crystal; space group; functional; G [GPa]; tensile modulus [GPa]
FeCo3B4; Pm; r²SCAN; 157; 400